Calculated properties

With r²SCAN, we obtain for Na2CN2 in R-3m a volume of 16 Å³ per atom.
Calculations on orthorhombic BaWNF5 in Pna21 with HSE yield a volume of 18 Å³ per atom.
Calculations on rhombohedral InAl3Bi3As in R3m with r²SCAN yield a volume of 31 Å³ per atom.
With r²SCAN, we obtain for orthorhombic beryllium tetraboride in Immm (spin-paired calculation) a volume of 7 Å³ per atom.